Formula, Space group, Case, Method, Remark, Result
alpha-quartz SiO2, -, "N interstitial, charge 0, spin 1/2, about C1 symmetry, nucleus: O with 2 Si at 1.60 to 1.61 Å, 2.65 Å from the atom with the most spin", DD-PBE0 on HSE06 geometries, -, ¹⁷O Fermi contact term -5.83 MHz; uniaxial hyperfine constant b of the oxygen-17 nucleus (A∥ = a + 2b) -1.53 MHz; e²qQ/h for ¹⁷O -5.79 MHz; local spin population from Voronoi analysis 0.007 electrons
non-crystalline SiOₓ of composition x = 1.75 (Si40O70 cell), -, "reaction Si-O + H2O → Si-OH + H-O of one molecule with one Si-O bond, one bond chosen as representative, 1.62 Å long, coordination 4 O at the attacked Si and 2 Si at the leaving O, angle at that O 125°", PBE0-D3(BJ) on r2SCAN+rVV10 geometries, "barely checked against measurements; the glass is a bond-switching model; probably about 0.2 eV too low, to judge by coupled cluster on molecules; the highest of 2 saddles", transition state energy E_TS (referenced to the free gas and pristine glass) 1.26 eV; ΔE‡ relative to the molecule's lowest minimum beside the bond 1.68 eV
oxygen interstitial (O_i) in a-In-Ga-Zn-O with In:Ga:Zn = 1:4:1, -, "at a site where it rests at charge 0 as a peroxide ion, with O bonded to Ga at 1.85 Å, and O bonded to Ga at 1.87 Å, Ga at 2.26 Å, Fermi level at the conduction band minimum, against ½O2", DFT-HSE06, "a learned potential made the glass; not checked against measurements, and a related check on crystals missed; a single hole may be bound too weakly; one site in one model; includes a lasting rearrangement of the glass; a lower form of another sort isn't counted", ΔE_f (charge -1) 0.15 eV
CH2CH2CHC(a) → CHCH2CHC(a) + H(a) on the Rh(211) facet, -, -, harmonic transition-state theory on optB88-vdW//rev-vdW-DF2, the same calculation in rev-vdW-DF2 missed its lab check on barriers, "200 °C forward rate constant, log10(k/s⁻¹) 8.9; 300 °C forward rate constant, log10(k/s⁻¹) 9.6; 400 °C forward rate constant, log10(k/s⁻¹) 10.1; log10 of the reverse rate constant in s⁻¹ at 300 °C, per site at unit coverages 7.5"
TiAl, No. 123, "unsupported nanowire of diameter 0.76 nm with its axis along [110], made, indices of the four-atom cell, 8 atoms per repeat, as Al4Ti4", PBEsol on rescaled r2SCAN geometries, not checked against measurements, "energy per atom relative to the bulk crystal at 0 K 1.154 eV atom⁻¹; energy relative to bulk, normalised to the nominal surface area (T = 0 K) 2.22 J m⁻²"
one H sitting in an O vacancy of amorphous In-Ga oxide having In:Ga = 2:1, -, "local coordination 4 In, mean of 3 sites", DFT-HSE06, a learned potential made the glass; not checked against measurements, "reaction energy (eV/H) for vacancy filling from gaseous H2, empty q = 0, filled q = +1, Fermi level pinned at the CBM, negative = favorable -0.50 eV"
amorphous TiO2 with 4.1×10¹⁴ OH/cm², -, "reaction MoOCl4 → MoOCl3* + Cl*, A = 1.46 nm² per cell", optB88-vdW//r2SCAN+rVV10, not checked against measurements; one patch of a glass that a learned potential made, reaction energy from the separated reactants to the adsorbed products -1.53 eV
organosilicate glass (SiCOH) with 25% of the bridging O atoms replaced by CH2 (Si32C16O48H32 supercell), -, "reaction Si-O + HCl → Si-Cl + H-O of one molecule with one Si-O bond, scission of one 1.63 Å bond chosen for its low-lying transition state, with 2 O and 2 C around the attacked silicon and 2 Si subtending 134° at the leaving oxygen", PBE0-D3(BJ) on r2SCAN+rVV10 geometries, the glass is a bond-switching model; the attacked bond doesn't fully break, computed Γ-point band gap of the cell at the transition state 6.72 eV; computed Γ–Γ gap of the periodic cell in the product configuration 6.98 eV
gaseous AlHMe2⁺, -, "doublet, cation of: hydridodimethylaluminium (DMAH)", ωB97X-D3(BJ), -, Hirshfeld charge on Al 0.78 e; Hirshfeld net atomic charge of the lone H substituent at the central Al -0.08 e; min. Hirshfeld charge per Me ligand 0.00 e; maximum Hirshfeld charge on a single methyl ligand 0.31 e; Hirshfeld spin on Al 0.15; Hirshfeld spin on the terminal H bound directly to the central Al 0.03
beta-Si3N4, No. 176, "Zn dopant on a Si site, q = -2", DFT-r2SCAN, -, Bader atomic charge at a single N site (distance to defect centre: 3.4 Å) -2.33 e
gas-phase dissociation NiCl2(cod) → NiCl(cod) + Cl, -, "cod: 1,5-cyclooctadiene", r2SCAN-D4//ωB97X-D3(BJ), not checked against measurements; the double hybrid and the other functionals disagree, bond dissociation energy at 0 K 2.66 eV
cyclic adsorbate CH2CH2CH2CH2CHCH on the Si termination of hexagonal MoSi2(10-11), -, -, optB88-vdW//rev-vdW-DF2, the same calculation in rev-vdW-DF2 missed its lab check on binding energies, harmonic Gibbs free energy of adsorption at 10 Pa and 200 °C -0.01 eV; harmonic Gibbs free energy of adsorption at 10 Pa and 300 °C 0.27 eV; harmonic Gibbs free energy of adsorption at 10 Pa and 400 °C 0.55 eV
Ru in place of one Co atom in the top plane of the ferromagnetic Co(0001) surface, -, -, r2SCAN+rVV10 on rescaled rev-vdW-DF2 geometries, the same calculation in rev-vdW-DF2 missed its lab check on pure metals, Ru-on-Co substitutional formation energy E_form with chemical potentials from the elemental solids (Co ferromagnetic) 0.59 eV; energy of the impurity at this site relative to the same kind of site 4.0 Å deep (negative means more stable here) -0.06 eV
Eu-substituted polar orthorhombic Hf0.5Zr0.5O2 with Eu on 18.8% of cation sites and 4.69% of the O sites vacant to compensate it, -, "zero stress, single Hf13Zr13Eu6O61 SQS, single domain, axis 1 ∥ long axis, axis 3 ∥ P (fluorite reference)", DFT-r2SCAN, not checked against measurements; the polar phase is strongly distorted; a more distorted form of the stress-free polar phase is lower, "d33 -1.2 pm/V; d31 1.3 pm/V; d32 -1.5 pm/V; d15 0.5 pm/V; d24 10.5 pm/V; effective piezoelectric coefficient d33,f of a clamped film along c -1.41 pm/V"
gas-phase dissociation AlH2(hmds) → AlH2 + hmds, -, hmds: bis(trimethylsilyl)amido, ωB97M-V//ωB97X-D3(BJ), not checked against measurements, bond dissociation energy at 0 K 4.85 eV
single O2 molecule in an interstitial position in amorphous 2:1 Ga-Zn oxide, -, "site: beside a void, species at charge 0: triplet O2, metal bonds: Zn at 2.44 Å for one O and none for the other, Fermi level: CBM, reference: O2 gas", DFT-HSE06, "a learned potential made the glass; not checked against measurements, and a related check on crystals missed; without dispersion; one site in one model", ΔE_f (charge 0) 0.71 eV; ΔE_f (charge -1) -0.21 eV; ΔE_f (charge -2) -0.91 eV